Computed values

Compound & Symmetry & System & Theory & Average distance between the defect Be atom and 2 neighboring O atoms [Å] \\
\hline
β-Ga2O3 & C2/m & Be on Ga's site next to Sn on Ga's site, charge +1, at a 4-fold site of Ga and a 6-fold site of Ga, Cs symmetry & HSE06 at r²SCAN's lattice & 1.592 \\